First-principles data

Crystal	Space group	Case	Theory	Remark	Result
RuCuAl	P-3m1, #164	-	SevenNet-0 (machine-learned potential)	without LO-TO splitting	maximum zone-center phonon frequency (no LO-TO splitting) 299 cm⁻¹
Ce3CoSn	Pm-3m, #221	-	DFT-PBEsol	-	volume per atom 25.7 Å^3/atom
W2Mo2S7Se	P3m1, #156	-1.5% (0001) biaxial strain	rVV10	-	elastic strain energy 7.008 meV/atom; average of the two in-plane principal stresses (tension taken as positive) -4.056 GPa
PtBiTe	Pmn2_1, #31	-	DFT-r2SCAN	-	electronic density of states near the Fermi level (within about 0.2 eV) 0.506 states/eV per atom